Calculated properties

| Formula | Symmetry | Functional | Remark | Energy of mixing from InSb and InBi in the F-43m structure [meV/atom] |
|---|---|---|---|---|
| In4Bi3Sb | P-43m | HSE | doubtful: it includes the strain energy of another functional's geometry | 4.032 |
| BiIn2Sb | P-4m2, no. 115 | GAM | - | 7.994 |